DFT results

Task: estimate the vdW-DF-C09 result for YZrPb (space group P4/nmm).
Answer: mean density of states in a window of roughly ±0.4 eV centred on EF 0.827 states/eV per atom

Task: estimate the r2SCAN+SOC result for Hf2TiZr6Ag3 (space group Cmmm) (+3% biaxial strain in the (001) plane, other dimensions held).
Answer: mean density of states in a window of roughly ±0.4 eV centred on EF 0.902 states/eV per atom

Q: What does PBEsol give for Ta5W3N8 (space group C2/m)?
A: The mean density of states in a window of roughly ±0.4 eV centred on EF is 0.355 states/eV per atom, the G_Hill is 203.8 GPa, the Hill Young's modulus EH is 517.5 GPa, the maximum phonon frequency at Γ (simulation cell) is 619.6 cm^-1, the ΔH_mix relative to WN (P63mc) and TaN (P63mc) is -18.24 meV/atom and the Poisson's ratio (Voigt–Reuss–Hill average) is 0.270.

Task: estimate the PBEsol result for the yttrium manganese nickel germanide Y2Mn3NiGe4 (space group C222, orthorhombic).
Answer: mean density of states in a window of roughly ±0.4 eV centred on EF 0.689 states/eV per atom, spin polarization near EF -9.42 %, G_Hill 63.02 GPa, Hill Young's modulus EH 161.8 GPa, maximum phonon frequency at Γ (simulation cell) 316.1 cm^-1 and largest atomic spin magnetic moment 2.276 μB

Q: What does LDA give for Al1 Co2 Nb1 Ni1 Ti1 (space group C2/m, monoclinic)?
A: The mean density of states in a window of roughly ±0.4 eV centred on EF is 0.969 states/eV per atom.

Q: What does r2SCAN give for the yttrium lutetium zirconium phosphide YLu3Zr2P6 (space group Amm2, orthorhombic)?
A: The mean density of states in a window of roughly ±0.4 eV centred on EF is 0.254 states/eV per atom, the maximum phonon frequency at Γ (simulation cell) is 344.2 cm^-1 and the ΔH_mix relative to Y2ZrP3 (I4/mmm) and Lu2ZrP3 (I4/mmm) is 3.690 meV/atom.

Task: estimate the r2SCAN result for the platinum aluminum gallium germanide Pt4AlGa3Ge4 (space group P-43m, cubic).
Answer: mean density of states in a window of roughly ±0.4 eV centred on EF 0.334 states/eV per atom, maximum phonon frequency at Γ (simulation cell) 270.8 cm^-1 and ΔH_mix relative to PtGaGe (F-43m) and PtAlGe (F-43m) -1.070 meV/atom

Task: estimate the PBEsol result for NbMoW2 intermetallic (space group P4/mmm, tetragonal).
Answer: mean density of states in a window of roughly ±0.4 eV centred on EF 0.439 states/eV per atom, maximum phonon frequency at Γ (simulation cell) 274.1 cm^-1 and ΔH_mix relative to NbW3 (P4/mmm) and NbMo3 (P4/mmm) 12.75 meV/atom